Computed values

According to SevenNet-l3i5 (machine-learned potential), rhombohedral Ge13Si (space group R3m) has a shear modulus (Hill average) of 28.79 GPa, a Young's modulus (Hill average) of 75.07 GPa, an elastic constant C11 of 104.2 GPa, an elastic constant C12 of 45.48 GPa, an elastic constant C13 of 42.58 GPa and an elastic constant C33 of 104.2 GPa. At the GGA-PBEsol level, a neutral cobalt-on-nickel antisite (CoNi) (site 1 of 2) in tetragonal Ni3Co (space group I4/mmm) (32-atom cell) shows a mean outward shift of the defect site's first shell of neighbours of -0.005 Å and a largest shift of a host atom of 0.007 Å. According to GGA-PBEsol, the (001) face of B1 InN (11.6 Å film) has a surface energy of 0.9 J/m². At the GGA-PBEsol level, trigonal Al2Ti4BC (space group P-3m1) shows a lattice constant a of 3.075 Å and a lattice constant c of 13.81 Å. At the LDA level, an isolated sheet of monoclinic TiZrSe2Te2 (space group Pm) (1 layer) shows a work function of 5.2 eV. According to HSE06@PBE, a nitrogen substitutional on oxygen (NO) in corundum-type In2O3 (space group R-3c) (16.7% N) has a computed widest gap near the Fermi level of 1.591 eV, a computed gap between filled and empty levels of 1.591 eV, a net spin moment of the cell of 1 μB and a largest spin moment on one atom of 0.278 μB. When undoped In2O3 (corundum (α), R-3c) is measured, the optical gap is 3.7 eV. According to GGA-PBE, a (010) film of PdNiGeSi (about 12 Å thick (on the ordered crystal's own axes), with Pt for the outermost Ge) has a work function of 4.9 eV. According to HSE06@PBE, the (100) face of monoclinic Ge4Si (space group C2/m) (17.2 Å film, hydrogen-capped) has an electron affinity of 3.5 eV.